1. In0.5Ga0.5As/In0.5625Al0.4375P on In0.375Ga0.625As(001): HSE06+SOC electron barrier from the first layer into the second 0.625 eV, hole barrier from the first layer into the second 0.642 eV, theoretical first layer's gap 0.708 eV, theoretical second layer's gap 1.97 eV
2. P63/mmc MoSe2(0001) on P41212 TeO2(101): r2SCAN+rVV10 with HSE06 band edges valence offset (film less substrate) 1.63 eV, conduction offset (film less substrate) -1.09 eV
3. KCl(100) [Fm-3m]/CuRhO2(01-12) [R-3m] interface: r2SCAN+rVV10 work of separation 0.680 J/m², shortest distance across 2.53 Å, interface dipole -1.77 eV
4. InSb(110) [F-43m]/Rb2CaH4(001) [I4/mmm] stack: r2SCAN+rVV10 with HSE06 band edges valence offset (film less substrate) 0.668 eV, conduction offset (film less substrate) -3.67 eV
5. Nb3Pt(100) [Pm-3n]/AlN(11-20) [P6_3mc] interface: r2SCAN+rVV10 shortest distance across 2.01 Å, interface dipole -0.103 eV
6. WSi2(110)/ML PdSe2 contact: r2SCAN+rVV10 (remark: the sheet didn't stay whole) unrelaxed work of separation 2.80 J/m², spacing 2.57 Å, work function of the contact 4.30 eV, change of vacuum level on adding the sheet 0.873 eV
7. GaRh4Pr [P6/mmm]: PBEsol (remark: 4f moments left out) net magnetic moment 0.0 μB per atom
8. InCdMgBiO6 [R3]: HSE06 theoretical least direct gap 2.10 eV, theoretical band gap with spin-orbit coupling 1.98 eV
9. RuO2(110)/ML HfS2 contact: r2SCAN+rVV10 with HSE06 band edges (remark: this method failed a lab check: a barrier's change between two contacts, against spectra) electron barrier 0.636 eV, hole barrier 1.42 eV
10. RuO2(100) [P4_2/mnm] on top of ZnF2(100) [P4_2/mnm], coincidence cell 4: r2SCAN+rVV10 with HSE06 band edges (remark: this method failed a lab check: a barrier's change between two metals on one substrate) electron barrier 2.45 eV, hole barrier 3.70 eV
11. HfTe3(10-1) [P2_1/m]/MoO3(100) [Pnma] interface: r2SCAN+rVV10 shortest distance across 2.15 Å, interface dipole -1.97 eV
12. SnCa2O4 [Pbam]: r2SCAN theoretical band gap 3.5 eV [experimental value: band gap 5.05 eV]